AlB3N4 (space group #25), at 0.5 GPa by PBE+D3(BJ) => longest distance from B to its first shell of neighbours 1.578 Å, change in volume -1.647 %